According to r²SCAN+rVV10, the etch step *Al + *OH + HF(g) + HF(g) → *Al-F + HF(g) + H2O(g) (HF turning OH into H2O, with a second HF as the proton's relay) on amorphous Al2O3 with 7.2 OH per nm² (1.11 nm² cell) (remark: one patch of a glass that a learned potential made; the surface is metastable, as it has a lower form) has a Bader charge on the reacting Al atom in the transition state of 2.60 e and a Bader charge on the reacting O atom in the transition state of -1.38 e.